First-principles data

monoclinic Sc4Rh8Zn2InGe (#12); SG4 (remark: doubtful: it includes the strain energy of another functional's geometry); formation energy from the elements: -0.82 eV atom⁻¹
tetragonal ZrTiZnGa (#119); PET-MAD-S 1.6 (machine-learned potential); formation energy from the elements: -0.41 eV atom⁻¹
tetragonal NbRu3Ge2 (#123); mBEEF (remark: doubtful: it includes the strain energy of another functional's geometry); formation energy from the elements: -0.35 eV atom⁻¹
monoclinic ordered Hf0.5Zr1.5Ni2GaSb (#5); r2SCAN meta-GGA; formation energy from the elements: -0.78 eV atom⁻¹
Rb5CuBiSb (R3m); HSE06 hybrid DFT; formation energy from the elements: -0.37 eV atom⁻¹
orthorhombic Ca2IrPdZn (#44); optB88-vdW (remark: doubtful: it includes the strain energy of another functional's geometry); formation energy from the elements: -0.67 eV atom⁻¹
monoclinic Sr2AgPdNi2Au6 (#5); WC (remark: doubtful: it includes the strain energy of another functional's geometry); formation energy from the elements: -0.35 eV atom⁻¹
trigonal Cd2Hg4S5Te (#143); HSE06 hybrid DFT; formation energy from the elements: -0.38 eV atom⁻¹
Ta2CrFe (Pm-3m); PET-OMat-S (machine-learned potential); formation energy from the elements: -0.14 eV atom⁻¹
monoclinic ordered Sn0.75Ge0.25SSe (#6); rVV10; formation energy from the elements: -0.33 eV atom⁻¹
orthorhombic HfZr2N (#71); DFT-LDA; formation energy from the elements: -1.23 eV atom⁻¹
cubic TiBi (#198); vdW-DF-C09 (remark: doubtful: it includes the strain energy of another functional's geometry); formation energy from the elements: -0.17 eV atom⁻¹
ZrTi3N4H4 (I4mm); PET-MAD-S 1.6 (machine-learned potential); formation energy from the elements: -0.88 eV atom⁻¹
monoclinic NiAg2Cu4 (#8); DFT (PBEsol); formation energy from the elements: 0.12 eV atom⁻¹
trigonal ordered WS0.5Te1.5 (#164); r2SCAN meta-GGA (remark: doubtful: it includes the strain energy of another functional's geometry); formation energy from the elements: -0.23 eV atom⁻¹
rhombohedral BiAlO3; r2SCAN meta-GGA; formation energy from the elements: -2.32 eV atom⁻¹